HSE06 gives FePtPd6Ni8 [Cmmm] (remark: doubtful: it includes the strain energy of another functional's geometry) an energy of mixing ΔE_mix (reference states: PtPd3Ni4 and FePd3Ni4, both in space group I4/mmm) of -35.79 meV atom⁻¹. optB86b-vdW gives the (001) surface of Pd6Cu2Ge [C2/m] (15.4 Å film) a density of states within about 0.2 eV of the Fermi energy of 0.543 states/eV per atom. LDA gives a neutral Ge_Si center (site 4 of 5) in tetragonal GeSi2 [P-4m2] (48-atom supercell, Si-rich conditions) (remark: doubtful: it includes the strain energy of another functional's geometry) a formation enthalpy of -0.05 eV. HSE06 predicts that monoclinic Ti5HfN5 [C2/m] has a density of states within about 0.4 eV of the Fermi energy of 0.366 states/eV per atom.